Calculations on TiCr2Ga6 (C222) with GGA-PBE yield a total magnetic moment per atom of 0.58 μB/atom.
With r²SCAN, we obtain for Ag₂Mn₃VO₈ (#166) a total magnetic moment per atom of 0.86 μB/atom.
Calculations on Fe₄CoPtNi₄ (#6) with GGA-PBE yield a total magnetic moment per atom of 1.53 μB/atom.
Calculations on BaFeSiO₄ (#62) with PBE+U yield a total magnetic moment per atom of 0.00 μB/atom.
With GGA-PBE, we obtain for FeSb (Cmcm) (+1% biaxial strain in the (001) plane) a total magnetic moment per atom of 0.00 μB/atom.
With r²SCAN, we obtain for Fe2NiB3 (Cmcm) (-4.5% biaxial strain in the (001) plane) a total magnetic moment per atom of 0.25 μB/atom.
With BLYP, we obtain for TiCr₂Ge₆ (#21) (biaxially strained by -3% in the (001) plane) a total magnetic moment per atom of 0.23 μB/atom.
With LDA, we obtain for TiFe₂Co₂Ni₇ (#115) a total magnetic moment per atom of 0.86 μB/atom.